wurtzite GaN alloyed with Er at 8.33% of the cation sites, zero external stress, random alloy modelled by one Ga44Er4N48 SQS by HSE (remark: this method missed its lab check; 4f levels left out) => theoretical band gap (counting any defect levels) 3.17 eV
polar orthorhombic (Pca21) ZrO2 with Ge on 6.25% of the cation sites, film orientation (001), 0% biaxial strain, Zr30Ge2O64 simulation cell, one quasi-random structure by HSE06 on r2SCAN+rVV10 geometries (remark: not checked against measurements) => theoretical band gap (counting any defect levels) 5.44 eV
Ca-Hf co-doped wurtzite AlN with 4.17% Ca and 4.17% Hf on the cation sites, no applied stress, one quasirandom Al44Ca2Hf2N48 supercell, lowest-energy route found for polarity inversion of 48 f.u., path unconstrained by HSE06 on r2SCAN+rVV10 geometries => theoretical band gap (at the transition state) 4.49 eV
a (110) superlattice of perovskite SrTiO3 and LaAlO3, 2 and 2 cation planes in turn, stress-free, space group P2/m by DD-PBE0 on r2SCAN+rVV10 geometries (remark: not checked against measurements) => theoretical band gap 4.08 eV
polar o-Hf0.5Zr0.5O2 co-doped with cation-site Ga (3.12%) and anion-site F (1.56%), no applied stress, one quasirandom Zr16Hf15GaO63F supercell, lowest-energy route found for polarity inversion of 32 f.u., path unconstrained by HSE06 on r2SCAN+rVV10 geometries => theoretical band gap (at the transition state) 5.89 eV
monolayer WS2 on a polar monolayer of CuBiP2S6, 2×2 on 1×1 cells, the polar layer strained to fit, the polar layer's dipole away from WS2, which lies on its side without the Cu by rev-vdW-DF2 (remark: not checked against measurements) => theoretical band gap 1.48 eV
wurtzite GaN with Zn on 25% of the cation sites and Ti on 25% of the cation sites, stress-free, one quasi-random Ga24Zn12Ti12N48 cell by HSE06 on r2SCAN+rVV10 geometries (remark: this method missed its lab check) => theoretical band gap (counting any defect levels) 2.31 eV
wurtzite AlN alloyed with Y at 33.3% of the cation sites, film orientation (0001), +2% biaxial strain, Al32Y16N48 simulation cell, one quasi-random structure by DFT-LDA (remark: the same calculation in HSE06 missed its lab check) => theoretical band gap (counting any defect levels) 2.51 eV
antipolar Pbca phase of HfO2 with 3.12% cation-site Ta and 1.56% anion-site N substitution, zero external stress, random alloy modelled by one Hf31TaO63N SQS by GGA-PBEsol (remark: not checked against measurements) => theoretical band gap (counting any defect levels) 3.74 eV
Mg/Ti co-doped rocksalt GaN with 8.33% Mg and 8.33% Ti on the cation sites, zero external stress, random alloy modelled by one Ga40Mg4Ti4N48 SQS by HSE06 on r2SCAN+rVV10 geometries (remark: this method missed its lab check) => theoretical band gap (counting any defect levels) 2.61 eV
α-PbO2-type TiO2 supercell of 8 formula units with 1 Ti replaced by Dy and another 1 by Ta, most favorable arrangement found, C2 symmetry, no external stress by HSE06 on r2SCAN+rVV10 geometries (remark: not checked against measurements; the α-PbO2-type cell is partly reconstructed; the α-PbO2-type cell's phonons weren't tested; 4f levels left out) => theoretical band gap 4.38 eV
cadmium-doped Hf0.5Zr0.5O2 in the polar Pca2_1 phase, Cd on 9.38% of cation sites with compensating V_O on 4.69% of O sites, zero external stress, random alloy modelled by one Zr15Hf14Cd3O61 SQS by GGA-PBEsol (remark: not checked against measurements; the polar phase is strongly distorted; a more distorted form of the stress-free polar phase is lower) => theoretical band gap (counting any defect levels) 3.31 eV
polar orthorhombic (Pca21) HfO2 with Al on 6.25% of the cation sites and compensating vacancies on 1.56% of the O sites, (001) film at -1% biaxial strain, one quasi-random Hf30Al2O63 cell by HSE06 on r2SCAN+rVV10 geometries (remark: not checked against measurements) => theoretical band gap (counting any defect levels) 5.44 eV
Mg/Si co-substituted GaN in the layered hexagonal phase, kept flat, with cation-site fractions of 12.5% and 12.5%, respectively, zero external stress, random alloy modelled by one Ga36Mg6Si6N48 SQS by DFT-LDA (remark: the same calculation in HSE06 missed its lab check) => theoretical band gap (counting any defect levels) 1.72 eV
rock salt GaN with compensating vacancies on 4.17% of the cation sites and compensating vacancies on 4.17% of the N sites, fully relaxed Ga46N46 supercell by HSE06 on r2SCAN+rVV10 geometries (remark: this method missed its lab check) => theoretical band gap (counting any defect levels) 2.37 eV
RP-phase Sr2TiO4, (001) epilayer with +2% biaxial strain, sp. gr. I4/mmm by DD-PBE0 on r2SCAN+rVV10 geometries (remark: not checked against measurements) => theoretical band gap 3.71 eV
Zn-Hf co-doped wurtzite GaN with 16.7% Zn and 16.7% Hf on the cation sites, film orientation (0001), 0% biaxial strain, Ga32Zn8Hf8N48 simulation cell, one quasi-random structure by r²SCAN (remark: the same calculation in HSE06 missed its lab check) => theoretical band gap (counting any defect levels) 1.69 eV
180° domain wall on the (11-20) plane in wurtzite InN, (11-20) armchair IDB, εxx = εyy = +2% with z ∥ c by r2SCAN+rVV10 (remark: not checked against measurements; one structure has almost no gap; small changes of the gap are unreliable) => theoretical band gap (of a single domain, on the supercell's k-mesh) 0.12 eV, theoretical band gap (with the walls, on the supercell's k-mesh) 0.01 eV, valence band maximum relative to that of a single domain 0.08 eV, conduction band edge relative to a single domain's -0.03 eV
ZB AlN containing 4.17% zinc and 4.17% silicon (cation basis), zero external stress, random alloy modelled by one Al44Zn2Si2N48 SQS by r²SCAN (remark: the same calculation in HSE06 missed its lab check) => theoretical band gap (counting any defect levels) 2.64 eV
m-phase HfO2 (P21/c) containing gallium at 12.5% and niobium at 12.5% of all cations, zero external stress, random alloy modelled by one Hf24Ga4Nb4O64 SQS by HSE06 on r2SCAN+rVV10 geometries (remark: not checked against measurements) => theoretical band gap (counting any defect levels) 4.41 eV
perovskite (BaTiO3)_8 containing 1 Ti-site Y and 1 O-site F, most favorable arrangement found, P1 symmetry, no external stress by HSE06 on r2SCAN+rVV10 geometries (remark: not checked against measurements) => theoretical band gap 3.88 eV
wurtzite GaN alloyed with Sb at 4.17% of the cation sites, zero external stress, random alloy modelled by one Ga46Sb2N48 SQS by HSE06 on r2SCAN+rVV10 geometries (remark: this method missed its lab check) => theoretical band gap (counting any defect levels) 1.62 eV
layered hexagonal (held flat) GaN with Zn on 16.7% of the cation sites and Ta on 8.33% of the cation sites, stress-free, one quasi-random Ga36Zn8Ta4N48 cell by HSE06 on r2SCAN+rVV10 geometries (remark: this method missed its lab check) => theoretical band gap (counting any defect levels) 2.39 eV
180° wall with an (100) wall plane in the polar o-phase (Pca2_1) of Hf0.5Zr0.5O2, with the tetragonal pattern kept and the polar layers in register, cations ordered in planes that alternate along c, at -3% biaxial strain across the polar axis by r2SCAN+rVV10 (remark: not checked against measurements) => theoretical band gap (of a single domain, on the supercell's k-mesh) 4.48 eV, theoretical band gap (with the walls, on the supercell's k-mesh) 4.15 eV, valence band maximum relative to that of a single domain 0.16 eV, conduction band edge relative to a single domain's -0.17 eV